Crystal & Space group & Functional & Remark & Mixing enthalpy with respect to P6322 SiO$_{2}$ and P6322 SnO$_{2}$ [meV/atom] \\
\hline
SnSiO4 & P63 & LDA & doubtful: it includes the strain energy of another functional's geometry & 4.358 \\